DFT results

Zn$_3$Cs$_2$S$_4$ (space group Ibam), (001) facet by DFT-r2SCAN (remark: may be polar) → γ$_{surf}$ 1.06 J/m2
Sc$_3$AsTe (space group P2$_1$/m), (10$\bar{1}$) facet by r2SCAN+rVV10 → γ$_{surf}$ 0.91 J/m2
Al$_3$Pd$_2$Ti (space group P4/mmm), (102) facet by DFT-r2SCAN → γ$_{surf}$ 1.67 J/m2
LiB$_6$ (space group Pm$\bar{3}$m), (100) facet by DFT-r2SCAN → γ$_{surf}$ 1.20 J/m2
FeZrI6 (space group P-31c), (0001) surface by r2SCAN+rVV10 → γ$_{surf}$ 0.11 J/m2
YSr$_5$O$_6$ (space group C2/m), (131) facet by DFT-r2SCAN → γ$_{surf}$ 0.45 J/m2
Ga$_2$Pd$_6$La$_3$ (space group Im$\bar{3}$m), (100) facet by DFT-r2SCAN → γ$_{surf}$ 1.17 J/m2
half-Heusler CoTiSb (space group F$\bar{4}$3m), (110) facet, ISPIN = 1 by DFT-r2SCAN → γ$_{surf}$ 1.92 J/m2
In$_2$Ti$_5$ (space group C2/m), (31$\bar{1}$) facet by DFT-r2SCAN → γ$_{surf}$ 1.62 J/m2
PrPO$_4$ (space group I4$_1$/amd), (100) facet by DFT-r2SCAN → γ$_{surf}$ 0.69 J/m2
Zr$_8$O$_2$N$_3$ (space group C2/m), (100) facet by DFT-r2SCAN → γ$_{surf}$ 1.63 J/m2
SrGa5 (space group P6/mmm), (21-31) surface by r2SCAN+rVV10 → γ$_{surf}$ 0.68 J/m2
Ag4TeSe (space group P21), (102) surface by DFT-r2SCAN → γ$_{surf}$ 0.30 J/m2
MoNb (space group Pm$\bar{3}$m), (210) facet by DFT-r2SCAN → γ$_{surf}$ 3.05 J/m2
Be$_7$Mg$_8$CaTe$_{16}$ (space group I$\bar{4}$), (100) facet by DFT-r2SCAN (remark: perhaps lowered by a distortion) → γ$_{surf}$ 0.60 J/m2
η-carbide-type Pd$_2$Zr$_4$O, (331) facet by DFT-PBEsol → γ$_{surf}$ 1.94 J/m2
La3AlC (space group Pm-3m), (110) surface by r2SCAN+rVV10 → γ$_{surf}$ 0.92 J/m2
Zn$_4$Pt$_2$La (space group P4$_2$/mnm), (101) facet by DFT-r2SCAN → γ$_{surf}$ 1.31 J/m2
Pb$_5$S$_2$Br$_6$ (space group C2/m), (101) facet by r2SCAN+rVV10 → γ$_{surf}$ 0.28 J/m2
η-carbide-type Ni$_2$Ti$_4$O, (111) facet by DFT-r2SCAN → γ$_{surf}$ 2.31 J/m2
Zn$_6$Pt$_5$ (space group Immm), (123) facet by DFT-r2SCAN → γ$_{surf}$ 1.40 J/m2
Cu$_5$Si (space group P$\bar{6}$2m), (21$\bar{3}$0) facet by r2SCAN+rVV10 → γ$_{surf}$ 1.76 J/m2
Cu$_2$PS$_4$ (space group I$\bar{4}$), (123) facet by DFT-r2SCAN → γ$_{surf}$ 0.43 J/m2
ZnCd$_4$Mg$_{11}$Te$_{16}$ (space group I$\bar{4}$2m), (101) facet by DFT-r2SCAN → γ$_{surf}$ 0.35 J/m2